Computed values

Task: estimate the rev-vdW-DF2 result for the band of the wag of CH2 bonded to C and N (mixed with the umbrella of CH3 bonded to C; 2 modes per cell) at the reacting site before the step O-H* + (O)2Hf(NEtMe)2* → (O)3Hf(NEtMe)* + HNEtMe (earlier: Hf(NEtMe)4 binds at O-H and loses NEtMe as HNEtMe, then the grafted group loses NEtMe as HNEtMe to another O-H) on amorphous SiO2 with 4.1 OH per nm² (1.5 nm² cell) (remark: such values missed their lab check in r2SCAN+rVV10; one small patch, and a learned potential made the glass).
Answer: harmonic freq. (intensity-weighted avg.) 1345 cm⁻¹